[DFT-r2SCAN] rhombohedral Cu2Pb6S7 (space group R-3, #148): volumetric mass density = 7.23 g cm⁻³, energy relative to competing phases = 30 meV per atom, cohesive energy per atom = 3.56 eV atom⁻¹
[DFT-r2SCAN] hexagonal GaFe4Te (space group P-62m, #189): volumetric mass density = 6.90 g cm⁻³, energy relative to competing phases = 202 meV per atom, cohesive energy per atom = 3.91 eV atom⁻¹, N(EF) = 0.61 per eV per atom
[r²SCAN+rVV10] orthorhombic NH4Cd2ClF4 (space group Pnma, #62): volumetric mass density = 4.35 g cm⁻³, energy relative to competing phases = 16 meV per atom, cohesive energy per atom = 3.41 eV atom⁻¹
[r²SCAN+rVV10] tetragonal In2ScTl3Se6 (space group I4/mcm, #140): volumetric mass density = 6.79 g cm⁻³, energy relative to competing phases = 57 meV per atom, cohesive energy per atom = 3.60 eV atom⁻¹